Simulation summary

PET-OMat-S+D3(BJ) (machine-learned potential) run on BiTeS2 (space group C2) finished: formation energy per atom = -0.21 eV atom⁻¹